First-principles data

GaAs/AlPSb (Sb fraction 0.25), coherently strained to (110)-oriented GaAs by HSE06 + SOC => CBM of the second layer relative to the first layer -0.131 eV, VBM of the first layer relative to the second layer 0.367 eV, computed band gap E_g of the first layer 1.304 eV, computed band gap E_g of the second layer 1.540 eV
P-4m2 AlGaAs2(112) [zincblende (110)] on P-4m2 Ga2AsP(100) [zincblende (110)], fit 2 by r2SCAN+rVV10 with HSE06 band edges (remark: not checked against measurements) => VBM of the film relative to the substrate -0.05 eV, CBM of the film relative to the substrate -0.06 eV
RbHoO₂(101̄4) with a NdCd(110) overlayer by r2SCAN+rVV10 with HSE06 band edges (remark: this method failed a lab check: a barrier's change between two metals on one substrate; 4f levels left out) => E_c − E_F at the interface 1.33 eV, E_F − E_v at the interface 3.73 eV
Ir(100) with a PrMg₂(100) overlayer by r2SCAN+rVV10 => W_sep 4.30 J/m^2, shortest interatomic distance across the interface 2.66 Å, ΔΦ (film relative to the substrate) -2.71 eV
TiN(100) with a PbZrO₃(001) (distorted by relaxation) overlayer by r2SCAN+rVV10 (remark: carriers leaked into the film; this method missed its lab check) => high-frequency relative permittivity ε_∞ of the film normal to the interface 5.75
amorphous Ta1O1.52N0.65 on GaN by r²SCAN (remark: a learned potential made the glass) => density ρ of the insulating film 7.720 g/cc, high-frequency dielectric constant of the insulator 5.346
ZnWO₄(110) with a Ni₂Si(001) overlayer by r2SCAN+rVV10 with HSE06 band edges (remark: this method failed a lab check: a barrier's change between two metals on one substrate) => E_c − E_F at the interface 0.59 eV, E_F − E_v at the interface 3.76 eV
film of a-B₀.₇Hf₀.₃O₁.₆₅ on GaN by r2SCAN with hybrid band edges (remark: a learned potential made the glass; this method failed a lab check: barrier for electrons) => conduction band discontinuity (barrier for electrons) 3.416 eV
Ba₄Sb₂O(001) with a body-centered cubic W(111) overlayer by r2SCAN+rVV10 => shortest interatomic distance across the interface 2.89 Å, potential step due to the interface dipole 1.81 eV
O_i at the WSi₂(110)/Si(111) interface, sheet concentration of 1.95×10¹⁴ atoms/cm² by r²SCAN (remark: another sort of site lies lower; the contact is strongly strained; an idealized interface; this method failed its lab check) => interstitial energy in the silicon interior with respect to the main interface site 0.69 eV, dopant energy on the Si lattice site in the second Si atomic layer from the interface, relative to the primary interface site -0.42 eV, energy of an interstitial at the interface relative to the main interface site 0.00 eV, energy difference, bulk interstitial in WSi₂ minus principal interface site 5.17 eV, energy at the W site in bulk WSi₂ relative to the main interface site 3.82 eV
Hf₂N₂S(0001) with a ThSe(100) overlayer by r2SCAN+rVV10 with HSE06 band edges (remark: this method failed a lab check: a barrier's change between two metals on one substrate) => E_c − E_F at the interface -0.13 eV, E_F − E_v at the interface 1.88 eV
Be(0001)/MgO(001) (rock salt structure) interface by r2SCAN+rVV10 with HSE06 band edges => E_c − E_F at the interface 4.99 eV